## Ta3WV2C6 [P-6]
DFT (PBEsol) results
remark: doubtful: the cell and its end members may not have kept one structure
E_mix (ref. VTaC2 and WTaC2, both P-6): 9.606 meV atom⁻¹